r2SCAN+rVV10 on rev-vdW-DF2 geometries predicts that an ordered monolayer of the alkyne C8H6 (Si-H* + R-C≡CH → Si-CH=CHR*, R = phenyl) on H-terminated Si(111) (one H per surface Si atom) (molecular coverage 3.13 nm⁻², 2 per periodic cell) (remark: this kind of calculation missed its lab check; such changes were mostly too negative) has a coating-induced vacuum level shift without band bending of -0.83 eV.
scalar-relativistic Hartree-Fock predicts that an isolated neutral Tc–Tc atom pair (lowest-lying state found, unrestricted orbitals) (remark: unlike r2SCAN's) has a net number of unpaired spins at a separation of 0.4 Å of 4, a net number of unpaired spins at a separation of 0.45 Å of 2, a net number of unpaired spins at a separation of 0.8 Å of 4, a net number of unpaired spins at a separation of 1 Å of 4, a net number of unpaired spins at a separation of 1.1 Å of 4 and a net number of unpaired spins at a separation of 1.6 Å of 0.00.
r2SCAN meta-GGA predicts that GaN [P63mc] (wurtzite structure, in uniaxial strain normal to (11-20), lateral lattice held) has a P-wave modulus M at small strain of 358 GPa.
LAK on r2SCAN geometries predicts that an In atom (neighbours O at 2.10, 2.14, 2.15, 2.18 and 2.19 Å; nearest metal Ga at 3.01 Å; 2.41 Å from the defect) at an O vacancy (charge +1; the missing O was bonded to 3 In and 1 Ga; nearest metals Ga at 1.8 Å, In at 2.4 Å, In at 2.5 Å, In at 2.6 Å and Zn at 3.0 Å) in amorphous In-Ga-Zn-O (In:Ga:Zn = 1:3:2) (remark: not checked against measurements; a learned potential made the glass; the isotropic part lacks core polarization; this form is never the stable one in HSE06) has an A_iso(¹¹⁵In) of 192 MHz, a principal ¹¹⁵In hyperfine coupling constant of least magnitude of 182 MHz, a ¹¹⁵In hyperfine interaction along the principal axis of second-strongest coupling of 183 MHz and a largest-magnitude eigenvalue of the In-115 hyperfine matrix of 210 MHz.